compound & space group & system & measured & theory & remark & result \\
\hline
Ba1 Ge2 Ir2 La1 & P4mm & - & - & DFT (PBEsol) & - & wavenumber of the lowest-lying optical phonon at the Brillouin zone centre (negative if imaginary) 87.96 cm⁻¹; ρ_ph(300 K) in the ab plane 68.77 μΩ-cm; e-ph resistivity at 300 K (I ∥ c) 63.45 μΩ-cm; λ_e-ph 0.304; electron mean free path at 300 K 5.649 nm \\
N1 S1 Sb1 & P21/c & - & - & optB88-vdW & - & V/N 30 Å^3/atom \\
Ir1 Ni4 & I4/m & - & - & N12 & - & net magnetic moment μ 0.2 μB per atom \\
C4 Hf1 V3 & Pm-3m & - & - & DFT (PBEsol) & without LO-TO splitting & highest phonon wavenumber at q = 0 (without LO–TO splitting) 808 cm⁻¹ \\
ordered Cd0.2Zn0.8S & R3m & - & - & PET-OMat-S (machine-learned potential) & - & wavenumber of the lowest-lying optical phonon at the Brillouin zone centre (negative if imaginary) 40.19 cm⁻¹ \\
Ba1 N1 Ni2 Si2 & I4/mmm & - & - & r2SCAN+rVV10 & - & V/N 15 Å^3/atom \\
Cd1 Ge1 Se2 & P4/mmm & - & - & RPA@r2SCAN & - & heat of formation -0.4 eV/atom \\
ScNaS2 & R-3m & - & - & DFT (PBEsol) & - & wavenumber of the lowest-lying optical phonon at the Brillouin zone centre (negative if imaginary) -95.89 cm⁻¹ \\
In2AlP2As & P3m1 & -3% biaxial strain in the (0001) plane & - & DFT (PBEsol) & - & wavenumber of the lowest-lying optical phonon at the Brillouin zone centre (negative if imaginary) 45.89 cm⁻¹; mean phonon thermal conductivity κ_ph at a temperature of 300 K 27.32 W/m-K; phonon thermal conductivity κ_ph in the plane normal to c at 300 K 28.73 W/m-K; c-axis component of the lattice thermal conductivity tensor at 300 K 24.51 W/m-K; lattice thermal conductivity (κ_xx + κ_yy + κ_zz)/3 at 300 K with one isotope per element 27.39 W/m-K \\
orthorhombic PbF2 & - & - & PbF2 (cubic, Fm-3m): band gap 5.0 eV & HSE06 hybrid DFT & - & theoretical smallest direct gap 5.833 eV \\
Mg2 Sc1 Sn1 & P4/mmm & -1.2% equibiaxial strain in (001) & - & r2SCAN meta-GGA & - & lattice strain Δd/d_0 of the (001) planes 0.610 % \\
moganite (SiO2) & C2/c & +1% biaxial strain in the (010) plane & unstrained SiO2 (amorphous, fused quartz): static permittivity 3.78 (at 1 kHz) & r2SCAN+D3(BJ)-ATM & - & static dielectric constant ε_0 4 \\
gamma-InSe & - & - & smallest direct gap 1.35 eV (rhombohedral) & HSE06+D3(BJ) & - & theoretical smallest direct gap 1.151 eV \\
B1 Cu2 In1 Se2 Te2 & P1 & - & - & DFT (PBEsol) & - & wavenumber of the lowest-lying optical phonon at the Brillouin zone centre (negative if imaginary) 54.46 cm⁻¹ \\
Cl1 I1 Mg1 O2 Pb1 Sr1 & Cm & using the SrPbCdO2ICl cell parameters & - & MACE-MPA-0 (machine-learned potential) & - & wavenumber of the lowest-lying optical phonon at the Brillouin zone centre (negative if imaginary) 35.34 cm⁻¹ \\
Br5 Cd1 Cl1 Rb1 Y1 & P1 & - & - & LAK & doubtful: it includes the strain energy of another functional's geometry & heat of formation -2.0 eV/atom \\